{"compound": "HfO2", "system": "(100) film, about 9 Å thick", "method": "HSE06", "IP [eV]": 6.03}
{"compound": "tetragonal BaTiO3", "space_group": "P4mm", "method": "HSE03", "calculated bandgap energy [eV]": 2.96, "experiment": "band gap 3.3 eV (n-type)"}
{"compound": "MgAl2", "space_group": "P-3m1", "system": "(10-11) surface plane, 7.6 Å thick film", "method": "GGA-PBEsol", "density of states N(E) averaged over approximately EF ± 0.2 eV [states/eV per atom]": 0.430}
{"compound": "NiCu", "space_group": "C2/m", "system": "(110) surface plane, 9.5 Å thick film", "method": "WC", "net magnetic moment μ [Bohr magnetons per atom]": 0.19}